Nb2FeAl3 in P4_332, No. 212 by r²SCAN → mean energy of a set of vacancies 2.47 eV
WTeSe in P6_3mc, No. 186 by r2SCAN+rVV10 → formation energy -0.3 eV per atom
EuCu11SiO4(PO4)3 in Cm, No. 8 by r2SCANh → density 5.14 g/cm³, energy above competing phases 159 meV/atom
Zn2Ti4N3 in P-3m1 by r²SCAN → shear modulus 96 GPa, Young's modulus 243 GPa
Pb5Hf4ZrO15 in R3c by r2SCANh → density 9.66 g/cm³, energy above competing phases 28 meV/atom
Li8Ca in I4/mmm by r²SCAN → magnetic moment 0.0 μB per atom
Bi4B6O15 in C2/c by r²SCAN → volume 10 Å³ per atom
V2Mo2O11(010) surface in Pmn2_1, No. 31 by r²SCAN → surface energy 0.2 J/m²
Ni3Ge2 in R-3m by r²SCAN → shear modulus 74 GPa, Young's modulus 192 GPa
FeRh2Zn(110) surface in Fm-3m, No. 225 by r²SCAN → surface energy 2.1 J/m²
CsTh2Te2S in P-3m1, No. 164 by r²SCAN → density 7.19 g/cm³, cohesive energy 4.99 eV/atom, states at Fermi level 0.355 per eV per atom
Zr5N6(10-1) surface in C2/m, No. 12 by r²SCAN → work function 2.6 eV